First-principles data

Formula & System & Theory & Remark & Result \\
\hline
O at an interstitial site in amorphous In-Ga-Zn oxide (In:Ga:Zn = 4:2:3 at. ratio) & average over sites & DD-PBE0 & a learned potential made the glass; not checked against measurements, and a related check on crystals missed & (2-/0) charge transition level below the CBM 1.12 eV; (2-/0) charge transition level above the VBM 1.96 eV \\
F on O's site in amorphous In-Zn oxide (In:Zn = 1:3) & at an O site originally bonded to Zn at 1.93 Å, Zn at 2.02 Å, Zn at 2.03 Å, In at 2.11 Å & HSE & a learned potential made the glass; not checked against measurements; one site in one model; in a larger cell the conduction band may take its electrons & (-/+) charge transition level below the CBM -0.78 eV \\